Computed values

## monoclinic PtNi$_2$(100) surface in C2/m, #12, 15.4 Å film
PBEsol results
magnetic moment: 0.58 μB/atom

## orthorhombic K$_2$V$_2$H$_3$FCl$_4$ in Fmmm, #69
PBEsol results
magnetic moment: 0.33 μB/atom

## UIrSi3 in I4mm, (100) surface, 8.2 Å film
MS-PBEl results
magnetic moment: 0.46 μB/atom

## Sr2CoReO6 in P21/c, (010) surface, film 5.5 angstroms in thickness
PBEsol results
remark: not the ground state
magnetic moment: 0.20 μB/atom